| Formula | Space group | Functional | Result |
|---|---|---|---|
| Ga₂O₇Sb₂Tl₂ | P-3m1, no. 164 | r2SCAN | first-neighbor distance r(Ga–O) 1.79 angstrom; first-neighbor distance r(Sb–O) 1.95 angstrom; first-neighbor distance r(Tl–O) 3.00 angstrom |
| Li₃NdSe₃ | R-3, no. 148 | r2SCAN | first-neighbor distance r(Li–Se) 2.57 angstrom; first-neighbor distance r(Nd–Se) 2.95 angstrom |
| Ag5AuSe3 | P-1 | r2SCAN | first-neighbor distance r(Au–Se) 2.54 angstrom; first-neighbor distance r(Ag–Se) 2.62 angstrom |
| Tm3Pt4 | R-3 | r2SCAN | first-neighbor distance r(Tm–Pt) 2.81 angstrom; first-neighbor distance r(Pt–Pt) 2.82 angstrom |
| CaGaSi | I41md | r2SCAN | first-neighbor distance r(Ga–Si) 2.38 angstrom; first-neighbor distance r(Ca–Ga) 3.19 angstrom |
| In₂NiRu | P4/mmm, no. 123 | r2SCAN | first-neighbor distance r(Ni–In) 2.74 angstrom; first-neighbor distance r(Ru–In) 2.74 angstrom |
| Li2NpSnCl8 | P-1 | r2SCAN+rVV10 | first-neighbor distance r(Li–Cl) 2.33 angstrom; first-neighbor distance r(Np–Cl) 2.58 angstrom; first-neighbor distance r(Sn–Cl) 2.76 angstrom |
| I₅NaRb₄ | R-3m, no. 166 | r2SCAN+rVV10 | first-neighbor distance r(Na–I) 3.33 angstrom; first-neighbor distance r(Rb–I) 3.62 angstrom |